Calculated properties

formula; space group; system; theory; lowest zone-centre optic mode frequency (negative when imaginary) [cm-1]
Ni2In-type CoGeMn; -; +1.6% isotropic strain within the (10-10) plane; DFT-HSE06; -40.01
As₂Au₂Ba; P2₁/m; -; DFT-r2SCAN; 36.98